Computed values

Nb6Si3S3Te2Se (space group #157) was studied in HSEsol (remark: doubtful: it includes the strain energy of another functional's geometry), where its energy of mixing from Nb2SiSTe and Nb2SiSSe in the P3m1 structure equals -0.034 meV/atom.